Zr3Ni4As4 (I-42m) | r2SCAN shifted to the HSE06 gap | calculated onset above band gap: 0.38 eV | onset of direct absorption at 10 per μm: 1.63 eV | direct absorption at 589 nm: 30 per μm | efficiency of an ideal solar cell 0.5 μm thick by direct absorption: 19.7 %
K2Nb3Br9 (C2/m) | r2SCAN+rVV10 shifted to the HSE06 gap | calculated onset above band gap: 0.05 eV | onset of direct absorption at 10 per μm: 1.53 eV | direct absorption at 589 nm: 0.00 per μm | efficiency of an ideal solar cell 0.5 μm thick by direct absorption: 19.3 %
Ba6N3H2I (P-3m1, No. 164) | r2SCAN+rVV10 shifted to the HSE06 gap | calculated onset above band gap: 0.29 eV | onset of direct absorption at 10 per μm: 2.86 eV | direct absorption at 589 nm: 0.15 per μm | efficiency of an ideal solar cell 0.5 μm thick by direct absorption: 15.4 %
strontium calcium cadmium arsenide SrCaCdAs2 (Cmc21, No. 36) | r2SCAN+rVV10 shifted to the HSE06 gap | calculated onset above band gap: 0.13 eV | onset of direct absorption at 10 per μm: 2.33 eV | direct absorption at 589 nm: 4.7 per μm | efficiency of an ideal solar cell 0.5 μm thick by direct absorption: 28.5 %
EuHI (P4/nmm, No. 129) | r2SCAN+rVV10 shifted to the HSE06 gap | calculated onset above band gap: 0.05 eV | onset of direct absorption at 10 per μm: 2.83 eV | direct absorption at 589 nm: 0.00 per μm | efficiency of an ideal solar cell 0.5 μm thick by direct absorption: 10.0 %
LiLa2Fe2Po2O12 (P3) | r2SCAN+U shifted to the HSE06 gap | calculated onset above band gap: 0.33 eV | onset of direct absorption at 10 per μm: 2.93 eV | direct absorption at 589 nm: 0.44 per μm | efficiency of an ideal solar cell 0.5 μm thick by direct absorption: 14.7 %
open-framework Si (Si24) | r2SCAN shifted to the HSE06 gap | calculated onset above band gap: 0.71 eV | onset of direct absorption at 10 per μm: 2.80 eV | direct absorption at 589 nm: 0.72 per μm | efficiency of an ideal solar cell 0.5 μm thick by direct absorption: 13.5 %
sodium thallium silver telluride NaTlAg2Te2 (P-3m1, No. 164) | r2SCAN shifted to the HSE06 gap + SOC | calculated onset above band gap: 0.03 eV | onset of direct absorption at 10 per μm: 2.14 eV | direct absorption at 589 nm: 9.1 per μm | efficiency of an ideal solar cell 0.5 μm thick by direct absorption: 25.0 %